Computed values

[r2SCAN+rVV10] OH-terminated anatase TiO₂(001) with 4.7 terminal OH groups per nm², reaction O-Ti(OiPr)3* → O-TiH(OiPr)2* + Me2C=O (β-hydride elimination; following O-H* + Ti(OiPr)4 → O-Ti(OiPr)3* + iPrOH; the grafted Ti is bonded to one O and one OH of the surface), periodic surface cell, 1.28 nm² (remark: the saddle may be that of another motion): Bader charge of the reacting Ti atom at the transition state = 2.22 e, Bader charge of the reacting C atom at the transition state = 1.00 e, Bader charge of the reacting O atom at the transition state = -1.24 e, Bader charge of the reacting H atom at the transition state = -0.45 e